DFT results

Crystal	Symmetry	Theory	Result
La2GeCl2	C2/m	r2SCAN+rVV10	density 4.82 g/cm³; energy above competing phases 95 meV/atom; cohesive energy 4.95 eV/atom; states at Fermi level 0.43 per eV per atom
KNO3	P63mc	r²SCAN	electronic permittivity 2.07; lowest optical vibration at Γ 72 cm⁻¹; highest vibration at Γ, with the longitudinal shift 1480 cm⁻¹